Q: What does HSE06 give for rhombohedral Tl₂NpTa₃O₁₂ (space group R-3m)?
A: The theoretical least direct gap is 2.47 eV, the theoretical band gap with spin-orbit coupling is 2.17 eV and the theoretical least direct gap with spin-orbit coupling is 2.19 eV.

Q: What does r²SCAN shifted to the HSE06 gap give for monoclinic K(HF)(H₂PO₄) (space group P2₁/c)?
A: The refractive index at 589 nm (at 30° from a) is 1.46, the refractive index at 589 nm (along b) is 1.50 and the refractive index at 589 nm (at 19° from c) is 1.51.

Q: What does r²SCAN give for tetragonal BaRh₄B₄ (space group P4₂/n)?
A: The interband ε2 (0.5 eV) is 22, the interband ε2 (0.75 eV) is 29, the interband ε2 (1 eV) is 26, the interband ε2 (1.25 eV) is 22, the interband ε2 (1.5 eV) is 22 and the interband ε2 (2 eV) is 20.

Q: What does r²SCAN+rVV10 give for TlCm5Se8 (space group I-4)?
A: The electrons per atom (filled shells, Se 4p) is 4.5 and the band centre from the valence band top (filled shells, Se 4p) is -2.66 eV.

Task: estimate the r²SCAN result for Y2Au2In (space group P4/mbm).
Answer: field gradient Vzz (Y) 5.08 ×10²¹ V/m², field gradient's asymmetry (Y) 0.82, field gradient Vzz (In) 6.94 ×10²¹ V/m², field gradient's asymmetry (In) 0.00, quadrupole coupling size (In) 130 MHz and highest NQR line (In) 21.6 MHz

Q: What does r²SCAN give for cubic Ca₆Si₂N (space group Fm-3m)?
A: The field gradient Vzz (Ca) is -2.68 ×10²¹ V/m², the field gradient's asymmetry (Ca) is 0.00, the quadrupole coupling size (Ca) is 2.64 MHz, the highest NQR line (Ca) is 0.566 MHz, the field gradient Vzz (Si) is 0.00 ×10²¹ V/m² and the field gradient Vzz (N) is 0.00 ×10²¹ V/m².

Q: What does r²SCAN give for cubic RhInSn (space group F-43m)?
A: The reflectance (450 nm) is 47 %, the reflectance (550 nm) is 42 %, the reflectance (633 nm) is 40 % and the reflectance (650 nm) is 41 %.

Task: estimate the r²SCAN result for monoclinic ordered CuTe₀.₅S₁.₅ (space group Cc).
Answer: distance to the next valence band 0.02 eV

Task: estimate the r²SCAN+rVV10 result for monoclinic TlYSiS₄ (space group P2₁/m).
Answer: electron mass (at 3° from a) 0.69 m_e, electron mass (along b) 0.73 m_e and electron mass (at 3° from the normal to the ab plane) 2.3 m_e

Task: estimate the HSE06 result for monoclinic K₃La(PO₄)₂ (space group P2₁/m).
Answer: theoretical band gap 6.83 eV

Q: What does r²SCAN+U give for triclinic Li₄Cr₂Sn₃V₃O₁₆ (space group P1)?
A: The theoretical least direct gap is 0.99 eV and the theoretical band gap with spin-orbit coupling is 0.97 eV.

Task: estimate the r²SCAN result for rhombohedral LaPt₉In₂ (space group R-3m).
Answer: nearest neighbours (Pt–Pt) 2.62 Å, nearest neighbours (Pt–In) 3.07 Å and nearest neighbours (La–Pt) 3.13 Å

Q: What does r²SCAN+rVV10 shifted to the HSE06 gap give for KGdCdTe3 (space group Cmcm)?
A: The theoretical onset above band gap is 0.27 eV, the onset of direct absorption at 10 per μm is 2.86 eV, the direct absorption at 589 nm is 0.00 per μm and the efficiency of an ideal solar cell 0.5 μm thick by direct absorption is 12.2 %.

Q: What does r²SCAN give for monoclinic Ti₃Ga₇ (space group C2/m)?
A: The bulk modulus is 114 GPa.

Task: estimate the r²SCAN result for tetragonal Pr₂Ni₂In (space group P4/mbm).
Answer: formation energy -0.41 eV per atom

Q: What does r²SCAN give for Ti2NbIr (space group Ama2)?
A: The states at the Fermi level is 0.77 per eV per atom.